With PBE, we obtain for As2O3 (arsenic trioxide) (space group P-42_1c) a mass per unit volume of 2.85 g/cm^3, a formation energy ΔE_cp relative to the most competing phases of 19 meV per atom and a cohesive energy per atom of 4.24 eV per atom. Experiment gives As2O3 (amorphous) a density of 3.702 g/cm³. Experiment gives As2O3 (arsenolite, Fd-3m) a cohesive energy of 4.1007 eV per atom (0 K).
With derived from the RPA on formation and cohesion (on PBEsol's orbitals), we obtain for delafossite CuNbN2 an E_form(RPA) normalised by the number of N atoms of -0.78 eV.
Calculations on Ba2 Se6 Th1 (space group I4_1/amd) with r2SCAN+rVV10 yield a mass per unit volume of 6.09 g/cm^3, a formation energy ΔE_cp relative to the most competing phases of 20 meV per atom and a cohesive energy per atom of 4.79 eV per atom.
With HSE06, we obtain for LaF3 (space group P63/mmc) a computed smallest valence-to-conduction band separation at the same k-point of 9.48 eV and a mass per unit volume of 5.90 g/cm^3. As measured, LaF3 (P-3c1) has a band gap of 10.0 eV (approximate). As measured, LaF3 (hexagonal, P-3c1) has a density of 5.9 g/cm³ (298 K).
Calculations on Be4AlC2N (space group P3m1) with r2SCAN yield a mass per unit volume of 2.73 g/cm^3, a formation energy ΔE_cp relative to the most competing phases of 70 meV per atom and a cohesive energy per atom of 5.40 eV per atom.
With r2SCAN+rVV10, we obtain for Cs2AuBi (space group Cmme) a heat of formation of -0.51 eV per atom.
With r2SCAN, we obtain for As2 Au1 La1 (space group P2_1/m) a volume per atom of 24.2 Å³/atom.
With r2SCAN, we obtain for Hg1 Zr1 (space group P4/mmm) a computed E_gap of 0.00 eV.
Calculations on Rb2S2 (rubidium disulfide) (space group Immm) with derived from G0W0 with the Bethe-Salpeter equation (from r2SCAN) yield a computed absolute difference between the optical band gap and 3.9 eV of 1.40 eV.
Calculations on LuOBr (space group Pmmn) with HSE06 yield a computed smallest valence-to-conduction band separation at the same k-point of 5.78 eV.
Calculations on wurtzite magnesium sulfide with HSEsol yield a computed E_gap of 4.44 eV.
With r2SCAN+rVV10, we obtain for Be1 Na1 P1 (space group P2_13) a mass per unit volume of 2.03 g/cm^3, a formation energy ΔE_cp relative to the most competing phases of 168 meV per atom and a cohesive energy per atom of 3.27 eV per atom.
Calculations on Cr7 Cs9 O24 (space group R3) with r2SCAN+U yield a volume per atom of 21.5 Å³/atom.
Calculations on LiZnVO4 (lithium zinc vanadate) (space group Pc) with r2SCAN yield a magnetization M of 0.00 μB/atom.
Calculations on Hg1 Pt1 Sc2 Sn2 (space group R3m) with HSE06 yield a magnetization M of 0.00 μB/atom.
Calculations on Ba2 Cd15 Li2 (space group R-3m) with r2SCAN yield a heat of formation of -0.24 eV per atom.